Computed values

DFT-r2SCAN run on CaCu2 [Imma] finished: resistivity × MFP, worst axis = 17.7 ×10⁻¹⁶ Ω m²
DFT-r2SCAN run on Cu4Ag3 [I4/mmm] finished: resistivity × MFP, worst axis = 9.54 ×10⁻¹⁶ Ω m²
DFT-r2SCAN run on FeAl [Cm] finished: resistivity × MFP, worst axis = 51.5 ×10⁻¹⁶ Ω m²
DFT-r2SCAN run on Zr2TiRu5B2 [P4/mbm] finished: resistivity × MFP, worst axis = 17.5 ×10⁻¹⁶ Ω m²
DFT-r2SCAN run on CrNiP2 [Pmc21] finished: resistivity × MFP, worst axis = 42.9 ×10⁻¹⁶ Ω m²
DFT-r2SCAN run on ZrCoP [Pnma] finished: resistivity × MFP, worst axis = 182 ×10⁻¹⁶ Ω m²
DFT-r2SCAN run on Y2Cu2Zn [Immm] finished: resistivity × MFP, worst axis = 20.3 ×10⁻¹⁶ Ω m², current spin polarization = 5 %
DFT-r2SCAN run on La2MgGe3 [Pnma] finished: resistivity × MFP, worst axis = 284 ×10⁻¹⁶ Ω m²
DFT-r2SCAN run on BaLa3Ru [Pmmm] finished: resistivity × MFP, worst axis = 30.3 ×10⁻¹⁶ Ω m²
DFT-r2SCAN run on NbRhP [Pnma] finished: resistivity × MFP, worst axis = 18.4 ×10⁻¹⁶ Ω m²
r2SCAN+rVV10 run on Rb6VP4 [P63mc] finished: resistivity × MFP, worst axis = 153 ×10⁻¹⁶ Ω m², current spin polarization = -100 %
DFT-r2SCAN run on La2YRu [Cmcm] finished: resistivity × MFP, worst axis = 49.0 ×10⁻¹⁶ Ω m²
r2SCAN+rVV10 run on MnHfTe4 [P2/m] finished: resistivity × MFP, worst axis = 46.7 ×10⁻¹⁶ Ω m², current spin polarization = 45 %
DFT-r2SCAN run on Co3P2 [P-4m2] finished: resistivity × MFP, worst axis = 15.9 ×10⁻¹⁶ Ω m², current spin polarization = 6 %
DFT-r2SCAN run on PdPtGe4 [Pnc2] finished: resistivity × MFP, worst axis = 34.4 ×10⁻¹⁶ Ω m²
DFT-r2SCAN run on PdAlO2 [R-3m] finished: resistivity × MFP, worst axis = 326 ×10⁻¹⁶ Ω m²
DFT-r2SCAN run on Ca2Si [P63/mmc] finished: resistivity × MFP, worst axis = 180 ×10⁻¹⁶ Ω m²
DFT-r2SCAN run on Mg6Ni2Ga [Immm] finished: resistivity × MFP, worst axis = 19.8 ×10⁻¹⁶ Ω m²
DFT-r2SCAN run on NbPtAl [P63/mmc] finished: resistivity × MFP, worst axis = 14.9 ×10⁻¹⁶ Ω m²
DFT-r2SCAN run on Hf3Rh2Ir [P-3m1] finished: resistivity × MFP, worst axis = 9.33 ×10⁻¹⁶ Ω m²
r2SCAN+rVV10 run on La6SiTe5 [C2/m] finished: resistivity × MFP, worst axis = 25.7 ×10⁻¹⁶ Ω m²
DFT-r2SCAN run on Hf2AuAl3 [R-3m] finished: resistivity × MFP, worst axis = 17.6 ×10⁻¹⁶ Ω m², current spin polarization = -12 %
DFT-r2SCAN run on Ti4AuGeN2 [P-6m2] finished: resistivity × MFP, worst axis = 48.5 ×10⁻¹⁶ Ω m²
DFT-r2SCAN run on Sc2Fe3Al [R-3m] finished: resistivity × MFP, worst axis = 23.2 ×10⁻¹⁶ Ω m²
DFT-r2SCAN run on YNi3Cu2 [P6/mmm] finished: resistivity × MFP, worst axis = 13.0 ×10⁻¹⁶ Ω m²
DFT-r2SCAN run on Zr [P63/mmc] finished: resistivity × MFP, worst axis = 9.92 ×10⁻¹⁶ Ω m²
r2SCAN+rVV10 run on Pu2SbTe [P4/mmm] finished: resistivity × MFP, worst axis = 44.4 ×10⁻¹⁶ Ω m², current spin polarization = 75 %
r2SCAN+rVV10 run on Y4Bi2AsS [P2/m] finished: resistivity × MFP, worst axis = 31.4 ×10⁻¹⁶ Ω m²
DFT-r2SCAN run on Mg5ZnIn6 [Immm] finished: resistivity × MFP, worst axis = 11.0 ×10⁻¹⁶ Ω m²
DFT-r2SCAN run on Sc6P5Se [C2/m] finished: resistivity × MFP, worst axis = 30.7 ×10⁻¹⁶ Ω m²
DFT-r2SCAN run on Mg5Ag [P4/mmm] finished: resistivity × MFP, worst axis = 11.1 ×10⁻¹⁶ Ω m²
r2SCAN+rVV10 run on Sr3Au2Sb2 [C2/m] finished: resistivity × MFP, worst axis = 79.6 ×10⁻¹⁶ Ω m²